Compound	Case	Method	Remark	Energy of substitutional Pd relative to the lowest-energy Pd configuration there [eV]	Relative stability of the Pd_Cu–V_Cu pair (energy above the most stable Pd state there) [eV]
Pd diffusing along the Cu(111)/TiN(111) CSL interface (N termination)	4:3 coincidence cell, rotation angle 30°, TiN strained by -2.4% and -2.4%	GGA-PBEsol	the same calculation in r2SCAN missed its lab check; an idealized interface	0.00	0.42